Calculated properties

Formula  Space group  System  Theory  Mean biaxial stress (tension positive) [GPa]
TaNbO5  Pm, monoclinic  +2.4% biaxial strain in (001), no Poisson relaxation  r²SCAN  12.41